Simulation summary

We ran r2SCAN on monoclinic HfO2 in P21/c and found that its total energy relative to the CaF₂-type structure is -83.71 meV/atom.

When AmO₂ in I4₁/amd is calculated with AM05+U (remark: doubtful: it includes the strain energy of another functional's geometry), the total energy relative to the CaF₂-type structure is 196.5 meV/atom.